Simulation summary

When In6NbSbTe4 [C2/m, no. 12] is calculated with WC, the near-Fermi-level density of states (DOS, window half-width ≈ 0.4 eV) is 0.502 states/eV per atom.

When Ta2NbCN2 [Pm, no. 6] is calculated with r²SCAN, the near-Fermi-level density of states (DOS, window half-width ≈ 0.4 eV) is 0.231 states/eV per atom.